Simulation summary

Within r2SCAN, GaV₈C₄ (C2/m) is found to have a volume of 11.1 Å³/atom. CuHgInTe3 (C2221) (elements: metals) was studied in r2SCAN+rVV10, where its energy of the cheapest swap of two unlike atoms equals 0.11 eV. Zn₃Ba₂ (Immm) was studied in r2SCAN+rVV10, where its elongation of the equilibrium shape equals 1.14, its flatness of the equilibrium shape equals 1.09, its share of the equilibrium shape on its main form of face equals 20 %, its mean surface energy of the equilibrium shape equals 0.66 J/m², its formation energy of a 5 nm particle equals -0.058 eV per atom and its sphericity of the equilibrium shape equals 0.95. Within r2SCAN, Pd₂YP₂ (I4/mmm) is found to have a net magnetic moment of 0.00 μB/atom. A (101̄2) slab of LiGeSbTe₃ (P3m1) was studied in r2SCAN, where its surface energy equals 0.20 J/m2. Carbon at an interstitial site in NiBaGe (Pnma) was studied in r2SCAN (remark: with the framework broken), where its binding energy of one added C atom equals -1.70 eV. Within r2SCAN, a (101̄0) slab of InTiHfN (P3̄m1) is found to have a surface energy of 1.48 J/m2. Cd₄CaTe₅ (P3m1) was studied in PBEsol, where its computed least direct gap equals 0.83 eV. Cd₂TeO₅ (P2₁/c) was studied in HSE06, where its computed band gap equals 2.28 eV. A (0001) slab of AlNb₃C₂ (P6₃/mmc) was studied in r2SCAN (remark: on the Nb side of (0001), next to Nb), where its barrier to splitting adsorbed H2 in r2SCAN equals 0.06 eV, its transition-state energy for splitting H2 in r2SCAN equals -0.60 eV and its energy of H2's fragments side by side in r2SCAN equals -2.07 eV. ordered Na₂Se₀.₅S₀.₅ (P4/mmm) was studied in the study of doping limits (r2SCAN+rVV10, against HSE06's band edges), where its n-type doping limit below the conduction-band bottom equals -0.73 eV, its p-type doping limit above the valence-band top equals 0.60 eV and its lower doping limit equals -0.73 eV. Within HSE06, RuAlO₄ (P2₁/c) is found to have a formation energy of -1.81 eV/atom. Within r2SCAN, a (110) slab of Mo₅Ta₄Hf (P4/mmm) is found to have a work function of 4.61 eV. The (121) surface of Ag4Ga (I4/m) was studied in RPBE (remark: relaxed again to a volume 10% larger than its try's), where its adsorption energy of H by RPBE equals 0.23 eV, its adsorption energy of OH by RPBE equals 0.33 eV and its adsorption energy of H less that of OH by RPBE equals -0.10 eV. YTaP₂O₁₂Se (Cc) was studied in r2SCAN, where its density equals 3.70 g/cm³, its energy above competing phases equals 57 meV/atom and its cohesive energy equals 5.65 eV/atom. Within r2SCAN+rVV10, ordered MgTe₀.₂Se₀.₈ (I4̄m2) is found to have a density of 3.43 g/cm³, an energy above competing phases of 30 meV/atom and a cohesive energy of 3.59 eV/atom. The (011) surface of PbMg40Zn7N32 (Imm2) was studied in r2SCAN (remark: may be polar), where its surface energy equals 1.37 J/m2. A neutral Hg vacancy in HgIn6Te4 (P-1) (Hg-rich) was studied in r2SCAN+rVV10, where its formation energy equals 0.22 eV. A (110) slab of Al₂Zn₂Ca (I4/mmm) was studied in r2SCAN+rVV10, where its work function equals 3.96 eV. Within r2SCAN, InNd₄Se₃ (I4/mmm) is found to have a volume of 28.2 Å³/atom. NaCl-type gallium(II) telluride was studied in r2SCAN, where its density equals 6.52 g/cm³, its energy above competing phases equals 229 meV/atom, its cohesive energy equals 2.77 eV/atom and its states at Fermi level equals 0.37 per eV per atom. Experiment gives GaTe (monoclinic, C2/m) a density of 5.44 g/cm³. V on Ti's site in Bi2Ti4O11 (C2/m) was studied in the study of a defect (r2SCAN, against HSE06's band edges), where its defect's formation energy in mid-gap, under the growth that favours it equals -0.14 eV. Within r2SCAN, CuLi₃O₃ (P4₂/mnm) is found to have a shear modulus of 38 GPa and a Young's modulus of 98 GPa. Within PBEsol, TiHf₂Si₂ (P4/mbm) is found to have a net magnetic moment of 0.00 μB/atom.